Calculated properties

GdMnGe2O7 (Cmme)
functional: EV93
highest spin magnetic moment among all atomic sites: 6.765 Bohr magnetons

La₂O₃ (R3̄c, no. 167)
functional: optB86b-vdW
calculated Eg^dir: 4.006 eV
observed: La2O3 (C-form, Ia-3): optical gap 5.6 eV (film, onset of strong absorption, UV absorption edge)

Pd2Au2Al (I4/mmm), (001) surface, 9.0 Å film
functional: DFT-r2SCAN
surface energy γ: 1.03 J/m^2

EuAgP (P63/mmc), neutral N interstitial, 24-atom cell
functional: DFT-PBEsol
near-EF spin polarization: 97.64 %
net μ_spin per cell: 54.97 Bohr magnetons
highest spin magnetic moment among all atomic sites: 6.772 Bohr magnetons

Fe4Co3Pd (I4/mmm), (100) surface, 3.8 Å film
functional: DFT-r2SCAN
surface energy γ: 2.19 J/m^2

ZrTi₇N₈ (Cmmm, no. 65), oxygen substituting for nitrogen (ON) (site 1 of 3), 1 in 16
functional: DFT-PBEsol
energy of substitution: -1.58 eV

Ta₂NbNi₃Al₆ (Cm, no. 8), neutral aluminum vacancy (VAl) (site 1 of 6), 36-atom cell, from the pure elements
functional: r²SCAN+SOC
remark: doubtful: it includes the strain energy of another functional's geometry
E_f: 2.03 eV

Hf₅CuPb₃ (P6₃/mcm, no. 193)
functional: SG4
near-Fermi-level density of states (DOS, window half-width ≈ 0.4 eV): 0.728 states/eV per atom

Rb4Au2O (C2/m)
functional: DFT-HSE06
lattice constant a: 13.40 Å
b: 4.419 Å
lattice constant c: 9.351 Å
density: 5.126 g/cm3
average nearest-neighbor distance: 2.867 Å
conventional unit cell angle β: 118.4 °

TlSe-type InGaTe₂, cobalt substituting for indium (CoIn), 1 in 8
functional: DFT-HSE06
calculated width of the largest electronic gap close to EF: 0.525 eV
calculated electronic gap between occupied and empty levels: 0.525 eV
net μ_spin per cell: 2 Bohr magnetons
highest spin magnetic moment among all atomic sites: 1.987 Bohr magnetons

CdAs2 (Pna21)
functional: HSEsol
calculated band gap: 1.51 eV
observed: CdAs2 (I4122): band gap 1.0 eV (298 K)

MgEr₂ (I4/mmm, no. 139)
functional: PBEsol+U
near-Fermi-level density of states (DOS, window half-width ≈ 0.2 eV): 0.816 states/eV per atom
mean carrier speed at the Fermi energy: 3.681 10⁵ m/s
near-EF spin polarization: 2.66 %
highest spin magnetic moment among all atomic sites: 2.039 Bohr magnetons

Nb₂Si (101) surface (I4/mcm, no. 140), 9.8 Å film
functional: DFT-HSE06
near-Fermi-level density of states (DOS, window half-width ≈ 0.2 eV): 0.586 states/eV per atom

TiV3O6 (R3m), Mg substituting for V (site 1 of 3), 1 in 9
functional: DFT-r2SCAN
remark: doubtful: the cells may be in different spin or electronic states, so their differences needn't come from the stated change
energy of substitution: -0.86 eV

PtSe₂Br₂, isolated sheet
functional: DFT-HSE06
conduction band minimum below the vacuum level: 5.18 eV

Mn3Fe4 (R3), Pt substituting for Fe (site 2 of 2), 1 in 20
functional: r²SCAN+rVV10
remark: doubtful: the run may have ended in a false, metastable or unconverged electronic or spin state
near-Fermi-level density of states (DOS, window half-width ≈ 0.4 eV): 0.757 states/eV per atom
near-EF spin polarization: -57.29 %
net μ_spin per cell: 106.4 Bohr magnetons
highest spin magnetic moment among all atomic sites: 3.692 Bohr magnetons

BaZnBiSb (I4/mmm), (100) surface, 4.5 Å film
functional: DFT-PBEsol
conduction band minimum below the vacuum level: 4.00 eV

Co₂ZrSi₂ (I4/mmm, no. 139), gold substituting for cobalt (AuCo), 1 in 10
functional: DFT-HSE06
remark: doubtful: it includes the strain energy of another functional's geometry
energy of substitution: 1.48 eV

Hf₅TiC₃N₃ (P3m1, no. 156), silicon substituting for carbon (SiC) (site 1 of 3), 1 in 9
functional: DFT-PBEsol
energy of substitution: 2.68 eV

Rb₂PdH₆ (Fm3̄m, no. 225)
functional: PBEsol+DMFT
largest persistent d-electron local moment in the paramagnet: 0.000 Bohr magnetons
largest instantaneous d-shell magnetic moment: 0.836 Bohr magnetons

Cu₂CdGeTe₄ (I4̄2m, no. 121), rhodium substituting for cadmium (RhCd), 1 in 4
functional: DFT-HSE06
calculated electronic gap between occupied and empty levels: 0.000 eV

InPd₄Sb₃ (010) surface (Imm2, no. 44), 11.2 Å film
functional: rMS-RPBEl
remark: doubtful: it includes the strain energy of another functional's geometry
surface energy γ: 1.07 J/m^2

Co₂MgSi (Immm, no. 71)
functional: r²SCAN+rVV10
volume: 11.1 Å³/atom

TiPt₂ (010) surface (Immm, no. 71), 11.3 Å film
functional: vdW-DF-cx
electron work function: 4.66 eV